S on O's site near the interface of amorphous Al2O3 on monolayer MoS2, a-Al2O3 side, 1.0 Å from interface 1, site with 3 Al nearest neighbors
functional: HSE06+D3(BJ)
remark: one site in one model; a metastable level; includes a wider rearrangement of the stack; not converged with the cell's size; this method missed its lab check; includes rebonding
vertical level above valence band of monolayer MoS2 (charge +2 to +1): 1.79 eV
E_relax after vertical transition (+2 → +1): 0.92 eV
total mass-weighted displacement, +2/+1: 9.4 amu^½ Å

an O dangling bond (backed by one Si) near the interface of amorphous SiO2 on monolayer MoS2, 0.5 Å into the amorphous SiO2 from interface 1
functional: HSE06+D3(BJ)
remark: one site in one model; a metastable level; includes a wider rearrangement of the stack; not converged with the cell's size; this method missed its lab check; includes rebonding
vertical level above valence band of monolayer MoS2 (charge 0 to -1): 1.62 eV
E_relax after vertical transition (0 → -1): 0.84 eV
vertical level above valence band of monolayer MoS2 (charge -1 to 0): 0.23 eV
E_relax after vertical transition (-1 → 0): 0.55 eV
total mass-weighted displacement, 0/-1: 73.9 amu^½ Å